DFT results

Task: estimate the HSE06 result for Na2HgSnS2Te2 (space group Fmm2) (+0.5% uniaxial strain along [001]).
Answer: distance from sodium to the furthest atom in its first coordination sphere 2.737 Å

Q: What does r2SCAN give for Na$_6$CdSn$_2$ (space group C2/m, #12) (pressure: 4 GPa)?
A: The distance from sodium to the furthest atom in its first coordination sphere is 3.751 Å and the volumetric strain is -15.21 %.

Task: estimate the HSE06+D3 result for I6 Na1 Ta1 (space group C2/m) ((010)-plane biaxial strain: -1%).
Answer: distance from sodium to the furthest atom in its first coordination sphere 3.321 Å and lattice strain perpendicular to the (010) planes 0.369 %

Task: estimate the PBEsol result for alpha-NaHg.
Answer: distance from sodium to the furthest atom in its first coordination sphere 3.752 Å

Q: What does HSE06 give for NaTiSe$_4$ (space group P2$_1$/c, #14) (under biaxial strain of +2% in the (010) plane)?
A: The distance from sodium to the furthest atom in its first coordination sphere is 3.629 Å and the lattice strain perpendicular to the (010) planes is -1.585 %.

Q: What does r2SCAN give for LaNa$_2$BiS$_4$ (space group P$\bar{1}$, #2)?
A: The distance from sodium to the furthest atom in its first coordination sphere is 3.012 Å.

Q: What does PBEsol give for Na3PuO4 (space group Fmmm) (+3.6% biaxial strain in the (001) plane) (remark: doubtful: the result may have an error that comes from the set-up or the analysis)?
A: The distance from sodium to the furthest atom in its first coordination sphere is 2.495 Å.

Q: What does HSE06 give for ordered NaLiMg$_{0.5}$Zn$_{0.5}$Te$_2$ (space group Cm, #8) (uniaxial [010] strain of +1.2%)?
A: The distance from sodium to the furthest atom in its first coordination sphere is 3.655 Å and the mean transverse normal strain is -0.330 %.